Computed values

monoclinic Mg3SnTe4 (P2/c, monoclinic)
functional: DFT-HSE06
theoretical min. direct gap: 1.51 eV
theoretical band gap with SOC: 0.75 eV
theoretical lowest direct bandgap including spin-orbit interaction: 1.45 eV

monoclinic Zr2GaSi (P21/m, monoclinic)
functional: DFT-r2SCAN
modulus of rigidity: 88.6 GPa
Young's modulus E: 218 GPa
Poisson ratio (ν): 0.23
density ρ: 6.31 g/cm^3
K: 134 GPa
universal anisotropy index A^U: 0.66

monoclinic TiVSe4 (C2/m, monoclinic)
functional: r²SCAN+rVV10
magnetization: 0.11 T
spin polarization at the Fermi level: 56 %

monoclinic Zr3Ni3PdAs4 (Pm, monoclinic)
functional: DFT-r2SCAN
volume per atom: 16.6 A^3/atom

UNbB4 (P6/mmm)
functional: DFT-r2SCAN
interband contribution to ε2 at 3 eV: 18
interband contribution to ε2 at 5 eV: 11

monoclinic Na3AcBi2Se6 (C2/m, monoclinic)
functional: r²SCAN+rVV10 shifted to the HSE06 gap
long-wavelength limit of the optical refractive index n∞: 2.83
high-frequency relative permittivity: 7.98
index of refraction n for 589 nm light: 3.19
long-wavelength refractive-index anisotropy: 0.159
Δn(589 nm): 0.240
Abbe value: 5.8

monoclinic Ag3IrCl6F2 (C2/m, monoclinic)
functional: DFT-r2SCAN
product of resistivity and electron mean free path along the least favourable axis: 124 ×10⁻¹⁶ Ω m²
spin polarization P of the electric current: -86 %

Rb2NpO2Cl4 (C2/m)
functional: r²SCAN+rVV10
energy above hull (E_hull): 0.0 meV atom⁻¹
cohesive energy per atom: 4.40 eV/atom
density ρ: 4.21 g/cm^3
DFT+SOC formation energy: -2.462 eV/atom

hexagonal La3Mg3IrPd2 (P-62m, hexagonal)
functional: DFT-r2SCAN
bulk modulus K: 67 GPa

Sr2Cu3Al6 (P-62m)
functional: DFT-r2SCAN
product of resistivity and electron mean free path along the least favourable axis: 33.2 ×10⁻¹⁶ Ω m²

KFe2S2 (I4/mmm)
functional: DFT-r2SCAN
net magnetization: 0.00 μ_B/atom

tetragonal MgZr3Zn2 (P4/mmm, tetragonal)
functional: DFT-r2SCAN
interband contribution to ε2 at 3 eV: 13
interband contribution to ε2 at 5 eV: 6.3

orthorhombic MnRu5Al6 (Immm, orthorhombic)
functional: DFT-r2SCAN
largest on-site spin moment (sphere-integrated): 3.58 μ_B

orthorhombic BaTi4O6 (Pmm2, orthorhombic)
functional: r²SCAN+U shifted to the HSE06 gap
index of refraction for a-polarized light (589 nm): 2.11
refractive index for 589 nm light polarised parallel to the b-axis: 2.38
refractive index at 589 nm for light polarized along c: 2.75

tetragonal FeNiRh2 (I4/mmm, tetragonal)
functional: DFT-r2SCAN
volume per atom: 12.7 A^3/atom

tetragonal ZrTi2Ga4 (I4/mmm, tetragonal)
functional: DFT-r2SCAN
ħω_p (intraband, unscreened): 3.92 eV
minimum unscreened plasma energy over polarizations: 3.25 eV
first (lowest) plasmon energy: 16.19 eV
solar absorptance of an opaque sample: 48 %
visible light transmission (VLT) through a 10 nm film: 25 %
spectral extent of optical hyperbolicity: 0.00 eV